Computed values

interstitial hydrogen in amorphous indium tungsten zinc oxide (In:W:Zn = 3:1:2), 155-atom sample no. 1; r²SCAN + transition-state theory (remark: a learned potential made the glass; not checked against measurements); ratio of proton to deuteron diffusivity at 100 °C: 1.6; ratio of proton to deuteron diffusivity at 200 °C: 1.6; ratio of proton to deuteron diffusivity at 300 °C: 1.6; ratio of proton to deuteron diffusivity at 400 °C: 1.7